Calculated properties

Sc6Mg2N (Fm-3m) / PET-MAD-S 1.6 (machine-learned potential) / volume 20.9 Å³/atom
Pb2GeBr6 (R-3m) / r²SCAN+rVV10 / volume 33.0 Å³/atom